- amorphous In-Zn oxide (In:Zn = 2:1), In atom (bonded to 6 O at 2.15 to 2.25 Å), defect-free, quenched sample 7: LAK on r2SCAN geometries (remark: such values missed their lab check, which had only other elements; a learned potential made the glass) C_Q (e²qQ/h) of ¹¹⁵In -95 MHz
- a-In–Ga–Zn–O with cation ratio In:Ga:Zn = 10:1:1, In atom (bonded to 6 O; to 5 O without the defect; 4.00 Å from the defect) at an O vacancy holding two H (charge 0; as two H on metals; the missing O was bonded to 3 In and 1 Ga; nearest metals Ga at 1.8 Å, In at 2.3 Å, In at 2.4 Å, In at 2.5 Å and In at 3.6 Å): LAK on r2SCAN geometries (remark: such values missed their lab check, which had only other elements; a learned potential made the glass; includes a lasting rearrangement of the glass) C_Q (e²qQ/h) of ¹¹⁵In 112 MHz